Computed values

DFT-r2SCAN gives Ca₆PdIn₅ in Immm an average Bader charge of Ca of 1.31 e, an average Bader charge of Pd of -1.64 e and an average Bader charge of In of -1.25 e.
DFT-r2SCAN predicts that SrAu₉Zn₂ in I4₁/amd has an average Bader charge of Sr of 1.53 e, an average Bader charge of Au of -0.31 e and an average Bader charge of Zn of 0.65 e.
DFT-r2SCAN predicts that PbMgF₄ in Cmc2₁ has an average Bader charge of Pb of 1.64 e, an average Bader charge of Mg of 1.79 e and an average Bader charge of F of -0.86 e.
r2SCAN+rVV10 predicts that Ca3Th2HfAs6 in C2/m has an average Bader charge of Ca of 1.44 e, an average Bader charge of Th of 2.01 e, an average Bader charge of Hf of 1.91 e and an average Bader charge of As of -1.70 e.
DFT-r2SCAN gives In₂Ga₈Al in P4/mmm an average Bader charge of In of 0.24 e, an average Bader charge of Ga of -0.20 e and an average Bader charge of Al of 1.09 e.
DFT-r2SCAN predicts that Pd4PtCu3 in Pmma has an average Bader charge of Pd of -0.13 e, an average Bader charge of Pt of -0.33 e and an average Bader charge of Cu of 0.28 e.
DFT-r2SCAN gives Zr₃AuAl₃ in Cmcm an average Bader charge of Zr of 1.21 e, an average Bader charge of Au of -2.79 e and an average Bader charge of Al of -0.28 e.
DFT-r2SCAN predicts that Ru₂CuAl₃ in Cmmm has an average Bader charge of Ru of -2.55 e, an average Bader charge of Cu of -0.85 e and an average Bader charge of Al of 1.98 e.
DFT-r2SCAN gives Y₂MgCBi in P4/mmm an average Bader charge of Y of 1.61 e, an average Bader charge of Mg of 1.55 e, an average Bader charge of C of -2.67 e and an average Bader charge of Bi of -2.10 e.
DFT-r2SCAN gives Hf₂TiC₂ in Pmmn an average Bader charge of Hf of 1.69 e, an average Bader charge of Ti of 0.96 e and an average Bader charge of C of -2.17 e.
DFT-r2SCAN predicts that La₄Ni₃Cu in Pmm2 has an average Bader charge of La of 1.14 e, an average Bader charge of Ni of -1.17 e and an average Bader charge of Cu of -1.05 e.
DFT-r2SCAN gives NbVW₆ in Cmmm an average Bader charge of Nb of 0.76 e, an average Bader charge of V of 0.86 e and an average Bader charge of W of -0.27 e.
r2SCAN+U gives CuTa2(P2O7)3 in P21/c an average Bader charge of Cu of 1.44 e, an average Bader charge of Ta of 3.18 e, an average Bader charge of P of 3.91 e and an average Bader charge of O of -1.49 e.
DFT-r2SCAN predicts that LaPtAuGa₂ in P4/nmm has an average Bader charge of La of 1.67 e, an average Bader charge of Pt of -1.07 e, an average Bader charge of Au of -1.36 e and an average Bader charge of Ga of 0.38 e.
DFT-r2SCAN predicts that Zr₂TaZn₆ in P6/mmm has an average Bader charge of Zr of 1.33 e, an average Bader charge of Ta of 0.86 e and an average Bader charge of Zn of -0.59 e.
r2SCAN+rVV10 predicts that SrSiAs₂ in I4̄2d has an average Bader charge of Sr of 1.46 e, an average Bader charge of Si of 1.36 e and an average Bader charge of As of -1.41 e.
DFT-r2SCAN gives barium bromapatite (Ba₅(PO₄)₃Br) an average Bader charge of Ba of 1.66 e, an average Bader charge of P of 3.85 e, an average Bader charge of O of -1.59 e and an average Bader charge of Br of -0.77 e.
r2SCAN+rVV10 gives Ba₈As₄Br₃Cl in R3̄m an average Bader charge of Ba of 1.36 e, an average Bader charge of As of -1.87 e, an average Bader charge of Br of -0.85 e and an average Bader charge of Cl of -0.88 e.
DFT-r2SCAN gives VRh₃Zn₂ in P4/mmm an average Bader charge of V of 1.26 e, an average Bader charge of Rh of -0.70 e and an average Bader charge of Zn of 0.42 e.
r2SCAN+U gives Cs2WBrF6 in C2/m an average Bader charge of Cs of 0.91 e, an average Bader charge of W of 3.18 e, an average Bader charge of Br of -0.82 e and an average Bader charge of F of -0.70 e.
r2SCAN+rVV10 predicts that K₂TiTe₂Se in P1̄ has an average Bader charge of K of 0.81 e, an average Bader charge of Ti of 1.57 e, an average Bader charge of Te of -1.06 e and an average Bader charge of Se of -1.08 e.
DFT-r2SCAN predicts that Sr₆In₅Sn in Cmmm has an average Bader charge of Sr of 1.28 e, an average Bader charge of In of -1.20 e and an average Bader charge of Sn of -1.70 e.
DFT-r2SCAN gives BaMg₂NiGa in P4/mmm an average Bader charge of Ba of 0.89 e, an average Bader charge of Mg of 1.19 e, an average Bader charge of Ni of -2.73 e and an average Bader charge of Ga of -0.55 e.
r2SCAN+rVV10 predicts that SrLa₃Se₄ in Cmmm has an average Bader charge of Sr of 1.42 e, an average Bader charge of La of 1.57 e and an average Bader charge of Se of -1.53 e.
r2SCAN+U gives Sr₂CoO₄ in P2₁/c an average Bader charge of Sr of 1.62 e, an average Bader charge of Co of 1.67 e and an average Bader charge of O of -1.23 e.
DFT-r2SCAN predicts that NdNi₂Si₂ in I4/mmm has an average Bader charge of Nd of 1.57 e, an average Bader charge of Ni of -0.54 e and an average Bader charge of Si of -0.24 e.
DFT-r2SCAN predicts that pyrochlore Ca₂Ru₂O₇ has an average Bader charge of Ca of 1.60 e, an average Bader charge of Ru of 2.18 e and an average Bader charge of O of -1.08 e.
DFT-r2SCAN gives Mg₂InSn₂ in P4/mbm an average Bader charge of Mg of 1.48 e, an average Bader charge of In of 0.05 e and an average Bader charge of Sn of -1.50 e.
r2SCAN+rVV10 gives C12H8B2Br2O2 in P21/c an average Bader charge of C of -0.25 e, an average Bader charge of H of 0.20 e, an average Bader charge of B of 2.18 e, an average Bader charge of O of -1.40 e and an average Bader charge of Br of -0.11 e.
r2SCAN+rVV10 gives PbEu₂S₃ in P3̄m1 an average Bader charge of Pb of 1.05 e, an average Bader charge of Eu of 1.48 e and an average Bader charge of S of -1.34 e.
DFT-r2SCAN gives Pd₅AgGe in P4/mmm an average Bader charge of Pd of -0.15 e, an average Bader charge of Ag of 0.15 e and an average Bader charge of Ge of 0.61 e.
DFT-r2SCAN gives Sr2Ir3AgSn4 in P-4m2 an average Bader charge of Sr of 1.43 e, an average Bader charge of Ir of -1.37 e, an average Bader charge of Ag of -0.34 e and an average Bader charge of Sn of 0.40 e.